DFT results

TiCoNiSi6 in I4mm
functional: PET-OMat-S (machine-learned potential)
isotropic shear modulus μ (Hill approximation): 69.87 GPa
E_Hill: 179.4 GPa
elastic stiffness coefficient c11: 208.9 GPa
elastic stiffness coefficient c12: 78.34 GPa
elastic stiffness coefficient c13: 115.6 GPa
elastic stiffness coefficient c33: 214.0 GPa

Si5CGe4 in R3m, No. 160
functional: PET-OMAD-S (machine-learned potential)
isotropic shear modulus μ (Hill approximation): 48.66 GPa
E_Hill: 123.2 GPa
elastic stiffness coefficient c11: 148.6 GPa
elastic stiffness coefficient c12: 54.45 GPa
elastic stiffness coefficient c13: 47.78 GPa
elastic stiffness coefficient c33: 195.8 GPa

PbMg5Te2Se4 in Cm, No. 8
functional: PET-OMat-S+D3(BJ) (machine-learned potential)
isotropic shear modulus μ (Hill approximation): 10.07 GPa
E_Hill: 27.56 GPa
highest zone-center phonon frequency of the computed cell: 313.5 cm⁻¹
isotropic Poisson ratio (VRH): 0.369
aggregate compressional wave velocity V_P: 3.370 km/s
polycrystalline shear wave velocity: 1.537 km/s

In4GaAs2Sb3 in R3m
functional: MACE-MPA-0 (machine-learned potential)
isotropic shear modulus μ (Hill approximation): 19.45 GPa
E_Hill: 51.07 GPa
elastic stiffness coefficient c11: 77.41 GPa
elastic stiffness coefficient c12: 32.14 GPa
elastic stiffness coefficient c13: 26.60 GPa
elastic stiffness coefficient c33: 83.82 GPa

HgZn4S5 in R3m
functional: PET-MAD-S 1.6 (machine-learned potential)
isotropic shear modulus μ (Hill approximation): 27.83 GPa
E_Hill: 73.70 GPa
elastic stiffness coefficient c11: 106.3 GPa
elastic stiffness coefficient c12: 53.03 GPa
elastic stiffness coefficient c13: 44.10 GPa
elastic stiffness coefficient c33: 136.0 GPa

ordered PbSn2Se1.5Te1.5 in P2/m, No. 10
functional: PBEsol
isotropic shear modulus μ (Hill approximation): 29.23 GPa
E_Hill: 73.34 GPa
isotropic Poisson ratio (VRH): 0.255
aggregate compressional wave velocity V_P: 3.534 km/s
polycrystalline shear wave velocity: 2.027 km/s
Debye temperature (elastic): 217.3 K

Na2Au3 in Immm, No. 71
functional: PET-MAD-S 1.6 (machine-learned potential)
isotropic shear modulus μ (Hill approximation): 17.08 GPa
E_Hill: 45.56 GPa

Ti3Co3SiGe2 in P-6, No. 174
functional: MACE-MPA-0 (machine-learned potential)
isotropic shear modulus μ (Hill approximation): 71.85 GPa
E_Hill: 190.3 GPa
highest zone-center phonon frequency of the computed cell: 408.6 cm⁻¹
isotropic Poisson ratio (VRH): 0.324
aggregate compressional wave velocity V_P: 6.410 km/s
polycrystalline shear wave velocity: 3.268 km/s